Computed values

formula, symmetry, method, volume [Å³/atom]
rhombohedral La2FeAlO6, No. 148, r2SCAN+U, 12
scheelite-type PrAsO4, -, DFT-r2SCAN, 13